1. α-quartz SiO2 [P3221], Hf on Si's site next to interstitial H, charge -1: r²SCAN O Bader charge (one atom, 1.9 Å from the defect center) -1.44 e, O Bader charge (one atom, 2.0 Å from the defect center) -1.47 e, Si Bader charge (one atom, 2.2 Å from the defect center) 3.19 e, O Bader charge (one atom, 2.6 Å from the defect center) -1.46 e, net Bader charge of one oxygen atom located 2.7 Å from the center of the defect, for the lower-valued of 2 kinds of site there -1.62 e, Bader charge on a single O atom at 2.7 Å from the defect centre, the higher of 2 distinct values there -1.46 e
2. am-Al$_{2}$O$_{3}$ with a surface F concentration of 7.2 at./nm², O atom (bonded to H and C; donating an H bond to F) of intact adsorbed acetic acid, coverage = 0.90/nm2: r2SCAN on r2SCAN+rVV10 geometries (remark: one small patch, and a learned potential made the glass; the surface is metastable, as it has a lower form) ground-state q$_{Bader}$(O) -1.22 e, QTAIM charge of O in the presence of the core hole, including the hole's charge -0.72 e, extra electrons in the adsorbate's Bader volumes with the core hole relative to the ground state (overestimate of charge transfer) 0.10
3. MgO [Fm-3m], P on O's site, charge -1, atom: O with 6 Mg at 2.04 to 2.19 Å, 3.1 Å from the defect: r²SCAN O Bader charge q (ground state) -1.67 e, defect-induced change in the Bader charge on oxygen 0.00 e
4. HfO$_{2}$($\bar{1}$11) (monoclinic, hydroxylated, 2.3 terminal OH nm⁻² + 2.3 bridging OH nm⁻²), O atom (in C5H6HfO; bonded to H and Hf, and to Hf of the surface) of the adsorbed product of the step (O)2Hf(C5H5)(NMe2)* + H2O → (O)2Hf(C5H5)(OH)* + HNMe2 (earlier: HfCp(NMe2)3 binds at O-H and loses NMe2 as HNMe2, then the grafted group loses NMe2 as HNMe2 to another O-H), coverage = 0.76/nm2: r2SCAN on r2SCAN+rVV10 geometries (remark: the product may have lower forms) ground-state q$_{Bader}$(O) -1.31 e, QTAIM charge of O in the presence of the core hole, including the hole's charge -0.82 e, extra electrons in the adsorbate's Bader volumes with the core hole relative to the ground state (overestimate of charge transfer) 0.25
5. clean surface of InGaZnO$_{4}$ in the amorphous phase, surface O atom (bonded to Zn and Ga, and to Si of the adsorbate; 0.5 Å below the adsorbate-free surface's top heavy atom) beside intact adsorbed SiH(NMe2)3, coverage = 0.86/nm2: r2SCAN on r2SCAN+rVV10 geometries (remark: one small patch, and a learned potential made the glass; at best metastable, as a reacted form is lower; a bond of the surface opens) ground-state q$_{Bader}$(O) -1.48 e, QTAIM charge of O in the presence of the core hole, including the hole's charge -0.90 e
6. hydroxyl-covered hexagonal La$_{2}$O$_{3}$(0001) bearing 10.0 OH groups per square nanometer, surface O atom (bonded to H and 2 La, and to Hf of the adsorbate; level with the adsorbate-free surface's top heavy atom) beside the adsorbed product of the step O-H* + O-Hf(NEtMe)3* → (O)2Hf(NEtMe)2* + HNEtMe (earlier: Hf(NEtMe)4 binds at O-H and loses NEtMe as HNEtMe), coverage = 0.83/nm2: r2SCAN on r2SCAN+rVV10 geometries (remark: one of several forms of this termination; the surface is metastable, as it has a lower form; the product may have lower forms) ground-state q$_{Bader}$(O) -1.35 e
7. Ru(0001), with a quarter layer of O in hcp hollows (2×2), surface O atom (bonded to 3 Ru, and to Hf of the adsorbate; 0.1 Å above the adsorbate-free surface's top heavy atom) beside intact adsorbed Hf(NMe2)4, coverage 0.99 per nm²: r2SCAN on r2SCAN+rVV10 geometries ground-state q$_{Bader}$(O) -1.04 e, QTAIM charge of O in the presence of the core hole, including the hole's charge -0.73 e
8. bixbyite yttrium oxide, H$_{\mathrm{i}}$-O$_{\mathrm{i}}$ associate, charge -1, atom: O with 4 Y at 2.18 to 2.31 Å and 1 O at 2.65 Å, 2.7 Å from the defect: r²SCAN O Bader charge q (ground state) -1.44 e, defect-induced change in the Bader charge on oxygen 0.03 e